Q: What does LDA give for a (001)-oriented FePt2 surface in I4/mmm (11.3 Å film) (remark: doubtful: it includes the strain energy of another functional's geometry)?
A: The surface energy is 2.25 J/m2.

Q: What does HISS+SOC give for the (11-20) surface of BaHfAu2Ga2 in P-6m2 (8.9 Å film) (remark: doubtful: it includes the strain energy of another functional's geometry)?
A: The surface energy is 1.33 J/m2.

Task: estimate the optB88-vdW result for a (100)-oriented Cd3Zn2Se2Te3 surface in Imm2 (6.5 Å film) (remark: doubtful: it includes the strain energy of another functional's geometry).
Answer: surface energy 0.38 J/m2

Q: What does HSE06 give for a (001)-oriented Pb3SeTe2 surface in P4/nmm (18.8 Å film) (remark: doubtful)?
A: The surface energy is 0.17 J/m2.